* Cs<sub>2</sub>Na<sub>2</sub>PoTe (Imma): HSE06 D<sub>calc</sub> 4.265 g/cm^3, mean nearest-neighbor separation 3.455 Å, cell parameter a 7.618 Å, b-axis lattice constant 7.623 Å, c 17.39 Å, average distance d<sub>avg</sub> from Po to the 4 nearest atoms 3.245 Å
* Sr<sub>2</sub>Mg<sub>3</sub>O<sub>5</sub> (strontium magnesium oxide) (Immm): SevenNet-0 (machine-learned potential) cell volume per atom 13.3 A^3/atom